Calculated properties

Task: estimate the PBEsol result for hexagonal Ba4Zn3F14 (space group P-62m).
Answer: electron effective mass 0.57 m0

Q: What does LDA+U give for VSn2O6 (space group C2/m) (remark: doubtful)?
A: The electron effective mass is 3.01 m0.

Task: estimate the PBEsol result for Ag2SiSe3 (space group Cmc21).
Answer: electron effective mass 0.09 m0

Task: estimate the HSE06 result for NaAlPo2 (space group I4/mcm).
Answer: electron effective mass 0.23 m0

Q: What does r²SCAN give for Cs4KRb3Hg4Te4 (space group P222) (remark: doubtful)?
A: The electron effective mass is 0.53 m0.

Task: estimate the MS0 result for a freestanding sheet of hexagonal germanium diiodide (GeI2) (space group P63mc) (4 layers).
Answer: electron effective mass 0.24 m0

Q: What does MVS give for monoclinic Al5GaP4As2 (space group Cm) (remark: doubtful)?
A: The electron effective mass is 0.33 m0.

Task: estimate the r²SCAN result for triclinic GaBiV2O8 (space group P-1) (remark: doubtful).
Answer: electron effective mass 2.30 m0

Task: estimate the PBEsol result for orthorhombic ThTlAuSeS2 (space group Cmcm) (remark: doubtful).
Answer: electron effective mass 0.50 m0

Q: What does r2SCAN+D3(BJ) give for monoclinic InSbS3 (space group C2/m)?
A: The electron effective mass is 0.46 m0.

Q: What does r²SCAN give for tetragonal SrPdTe (space group I41md) (remark: doubtful: the gap is so narrow that the bands may be inverted)?
A: The electron effective mass is 0.82 m0.

Q: What does r2SCAN+D3(BJ) give for orthorhombic LaSc3H4I8 (space group Imm2) (remark: doubtful)?
A: The electron effective mass is 1.56 m0.

Q: What does r2SCAN+D3(BJ) give for triclinic Bi2TeSe3Cl8 (space group P1) (remark: doubtful)?
A: The electron effective mass is 3.34 m0.

Task: estimate the mBJ result for rhombohedral Ir4Bi3AsS4 (space group R3).
Answer: electron effective mass 0.63 m0

Q: What does r²SCAN give for monoclinic Ga6PSb5 (space group C2)?
A: The electron effective mass is 0.04 m0.

Q: What does HSE06 give for a freestanding sheet of monoclinic TaGaOCl4 (space group C2) (2 layers)?
A: The electron effective mass is 0.72 m0.

Task: estimate the r2SCAN+D3(BJ) result for a sheet of ZrBrCl (space group R3m) (3 layers).
Answer: electron effective mass 0.87 m0

Q: What does PBEsol give for tetragonal Al2GeSe (space group I-42d)?
A: The electron effective mass is 0.32 m0.

Task: estimate the vdW-DF-C09 result for orthorhombic In2GaP2Sb (space group Imm2).
Answer: electron effective mass 0.03 m0

Task: estimate the r²SCAN result for GaAl4N5 (space group I4/m).
Answer: electron effective mass 0.47 m0

Q: What does r2SCAN+D3(BJ) give for a freestanding sheet of monoclinic ordered W0.5Mo0.5S1.5Se0.5 (space group P2/m) (1 layer)?
A: The electron effective mass is 0.40 m0.

Q: What does r²SCAN give for triclinic ordered Cu2ZnGeS2Te1.5Se0.5 (space group P1)?
A: The electron effective mass is 0.09 m0.

Q: What does r²SCAN give for LaYSi2O7 (space group C2)?
A: The electron effective mass is 0.60 m0.

Q: What does PBEsol give for triclinic MgZn5Ge3O12 (space group P1)?
A: The electron effective mass is 0.29 m0.